{"formula": "Sn(100) on ZrO2(100) (polar orthorhombic hafnia structure)", "xc": "r2SCAN+rVV10", "interface distance d_int [Å]": 2.19}
{"formula": "rock-salt NiO(100) on a tetragonal BaHfN2(001) substrate", "xc": "r2SCAN+rVV10", "W_sep [J/m2]": 1.21, "shortest interatomic distance across the interface [Å]": 2.16, "interfacial dipole energy [eV]": 2.53}